Simulation summary

We ran HSE06+D3 on OsHBrCl5 (Cm) and found that its mean nearest-neighbour (NN) separation for bromine is 2.200 Å and its mean nearest-neighbour (NN) separation for chlorine is 2.081 Å.
We ran vdW-DF-cx on a W-for-Ba substitution in rhombohedral Ba2BiTaO6 (1 in every 6 substituted) and found that its total magnetization of the cell is 2.001 Bohr magnetons and its maximum atom-resolved spin moment is 1.469 Bohr magnetons.
We ran DFT (PBEsol) on IrNi4 (I4/m, tetragonal) (remark: without LO-TO splitting) and found that its ω_max(Γ) is 270 1/cm.
We ran DFT (PBEsol) on Ti5VPd3 (Fmm2, orthorhombic) and found that its heat of formation is -0.39 eV per atom.
We ran DFT (PBEsol) on the (11-20) surface plane of Pt2ZnGe2 (P-3m1, trigonal) (d_slab = 8.6 Å) and found that its surface energy per unit area is 0.88 J/m^2.
We ran HSE06 hybrid DFT on the (0001) surface plane of MgPd4Sn2 (R-3m, rhombohedral) (d_slab = 21.7 Å) (remark: doubtful: it includes the strain energy of another functional's geometry) and found that its surface energy per unit area is 0.61 J/m^2.
When NaLiMnBr4 (I-4, tetragonal) is calculated with HSE06 hybrid DFT, the atomic volume is 33.8 Å³ per atom.
We ran HSE06 hybrid DFT on BiSb3Te6 (Imm2) and found that its density of states within about 0.2 eV of the Fermi energy is 0.575 states/eV per atom.
When a neutral Co-on-Ir antisite (site 1 of 3) in Ir5Co3 (Cmmm, orthorhombic) (32-atom host supercell, Ir-rich regime) is calculated with MACE-MPA-0 (machine-learned potential), the energy of formation is -0.05 eV.
We ran TM on a Mg-for-Li substitution in LiMnO2 (Fddd, orthorhombic) (1 in every 8 substituted) and found that its total magnetization of the cell is 1 Bohr magnetons and its maximum atom-resolved spin moment is 4.302 Bohr magnetons.
We ran HSE06+D3(BJ) on an As-for-S substitution (site 1 of 3) in ordered HfS1.5Se0.5 (P3m1, trigonal) (1 in every 12 substituted) and found that its computed gap between the highest occupied and lowest unoccupied levels is 0.000 eV.
We ran DFT-LDA on a free-standing 2D crystal of LaTlI (P-3m1, trigonal) (thickness of 2 layers) and found that its electron affinity (EA) is 3.97 eV.
We ran r2SCAN meta-GGA on La4SbS3 (Pmmm, orthorhombic) and found that its atomic volume is 28.0 Å³ per atom.
We ran DFT-LDA on a neutral Sn-site vacancy in AgCuHgSnTe4 (I-4, tetragonal) (supercell size: 32 atoms, reference: pure elements) and found that its energy of formation is 2.07 eV.
We ran r2SCAN meta-GGA on CaHOAt (C2/m, monoclinic) and found that its electron band mass is 0.26 m₀.
We ran DFT (PBEsol) on a (110) thin film of Mg3PdZn (slab thickness of about 9 Å, surface indexed in the ordered cell) and found that its density of states within about 0.2 eV of the Fermi energy is 0.423 states/eV per atom.
When the (100) surface plane of Sc4AsTe3 (I4/mmm, tetragonal) (d_slab = 8.5 Å) is calculated with r2SCAN meta-GGA, the avg. NN distance rNN is 2.745 Å, the film thickness t from the outermost nuclear positions is 6.245 Å and the separation of the closest pair of atoms is 2.554 Å.
We ran rVV10 on a Zn-for-In substitution (site 5 of 5) in ordered In0.625Ga0.375Se (P3m1, trigonal) (1 in every 15 substituted) and found that its substitution energy E_sub is 0.39 eV.
When Y5Ir4In (P4/mmm, tetragonal) is calculated with PET-OMAD-S (machine-learned potential), the modulus of rigidity (Hill average) is 34.71 GPa, the Young's modulus E in the Hill approximation is 93.35 GPa, the elastic constant C11 is 128.6 GPa, the elastic constant C12 is 84.32 GPa, the elastic constant C13 is 88.91 GPa and the elastic constant C33 is 120.3 GPa.
We ran PET-OMAD-S (machine-learned potential) on Pt2Cu3Al2 (R3m, rhombohedral) and found that its incompressibility is 160 GPa.
We ran r2SCAN-L on a neutral Sc-site vacancy (site 2 of 3) in ordered Sc0.5Al0.5N (P2/m, monoclinic) (supercell size: 32 atoms, reference: pure elements) (remark: doubtful: it includes the strain energy of another functional's geometry) and found that its energy of formation is 8.92 eV.
We ran r2SCAN meta-GGA on a Zn-for-Hg substitution (site 1 of 4) in Cd3Hg4Te7 (Cm, monoclinic) (1 in every 8 substituted) and found that its unit cell dimension a is 32.99 Å, its cell parameter along the b axis is 4.622 Å, its unit-cell parameter c is 6.526 Å, its average of the 4 shortest interatomic distances from the doping site is 2.676 Å and its change in cell volume per atom is -1.556 %.
When ordered In0.5Al0.5S (Ima2, orthorhombic) is calculated with DFT (PBEsol), the computed min. direct gap is 1.407 eV.
We ran r2SCAN meta-GGA on Mo8Ga40Ge (R-3) and found that its unit cell dimension a is 13.92 Å and its unit-cell parameter c is 15.22 Å.
As measured, ZrN (rocksalt, Fm-3m) has a density of 7.3 g/cm³ (X-ray density). When ZrN (P-62m, hexagonal) is calculated with r2SCAN meta-GGA, the unit cell dimension a is 5.477 Å, the unit-cell parameter c is 3.049 Å, the mass density is 6.617 g cm⁻³, the avg. NN distance rNN is 2.219 Å and the Zr–neighbour distance averaged over the 3 closest atoms is 2.241 Å.
When Re substituting for Mn in Y3Mn2Ni7 (C2/m) (1 in 6) is calculated with r2SCAN meta-GGA, the density of states within about 0.4 eV of the Fermi energy is 0.729 states/eV per atom, the spin polarisation in the vicinity of the Fermi level is -20.10 %, the total magnetization of the cell is 22.32 Bohr magnetons and the maximum atom-resolved spin moment is 3.643 Bohr magnetons.
We ran DFT-LDA on the (100) surface plane of Ga2STe2 (Imm2, orthorhombic) (d_slab = 10.3 Å) and found that its computed min. direct gap is 1.432 eV.
When SrMg3SnN4 (Cm, monoclinic) is calculated with HSEsol, the computed min. direct gap is 2.000 eV.
We ran DFT (PBEsol) on the (110) surface of Ti4NbCo5 (P4/mmm) (8.2 Å film) and found that its magnetic moment per atom is 0.01 Bohr magnetons per atom.
We ran DFT (PBEsol) on the (10-11) surface plane of Hf6Zn7 (R-3m, rhombohedral) (d_slab = 13.3 Å) and found that its density of states within about 0.2 eV of the Fermi energy is 0.944 states/eV per atom.
We ran HSE06 hybrid DFT on Zr substituting for W in NbWMo2 (F-43m) (1 in 8) and found that its substitution energy E_sub is 0.67 eV.
We ran HSEsol on the (100) surface of Mg2Ru2P (P4/mbm) (9.0 Å film) and found that its density of states within about 0.2 eV of the Fermi energy is 0.190 states/eV per atom.